AgCuZnSiSe₄ (space group No. 82); DFT (r2SCAN) (remark: without LO-TO splitting); highest phonon wavenumber at q = 0 (without LO–TO splitting) 383 cm⁻¹
SrAgSCl (space group No. 129), ε = +2.4% along [001], all other strain components zero; hybrid DFT (HSE06); computed minimum vertical band gap 2.073 eV